Simulation summary

Q: What does r2SCAN+D4 give for N2S6O4 (space group P1)?
A: The volume is 18.0 Å³/atom.

Q: What does r2SCAN+rVV10 give for Li2GeTeO6 (space group R3, No. 146)?
A: The net moment is 0.00 μB/atom.

Q: What does a learned potential, on a structure that the potential relaxed and DFT didn't give for Tl3SbS3 (space group R3m, No. 160)?
A: The volume by a learned potential, on a structure that it relaxed and DFT didn't is 27.00 Å³ per atom, the formation energy by a learned potential, on a structure that it relaxed and DFT didn't is -0.300 eV per atom and the energy above rivals by a learned potential, on a structure that it relaxed and DFT didn't is 56 meV per atom.

Task: estimate the PBE result for Ta4PtB4 (space group Immm, No. 71).
Answer: net moment 0.00 μB/atom

Task: estimate the r2SCAN result for ordered RbW1.5Mo1.5S3 (space group P-6, No. 174).
Answer: density 6.27 g/cm³, energy above competing phases 25 meV/atom and cohesive energy 5.13 eV/atom

Task: estimate the r2SCAN+U+rVV10 result for Mn2WBr7 (space group P2, No. 3).
Answer: density 4.38 g/cm³ and energy above competing phases 35 meV/atom

Task: estimate the mBJ result for LiAgAl2S4 (space group Pc).
Answer: computed band gap in mBJ 3.97 eV

Task: estimate the r2SCAN+rVV10 result for caesium lead fluoride (space group Pnma, No. 62).
Answer: computed band gap 3.27 eV

Q: What does r2SCAN+rVV10 give for Mg2CdSb2 (space group Cm, No. 8)?
A: The volume is 29.0 Å³/atom.

Task: estimate the r2SCAN result for ordered Mg0.25Zn0.75Rh (space group P4/mmm, No. 123).
Answer: bulk modulus 175 GPa

Q: What does HSEsol give for KLiMgTe2 (space group I-4m2, No. 119)?
A: The computed band gap is 2.98 eV.

Task: estimate the perturbation theory for the dielectric response (r2SCAN) result for Rb2ZnPdF6 (space group I4/m, No. 87).
Answer: electronic permittivity behind the polarons 2.83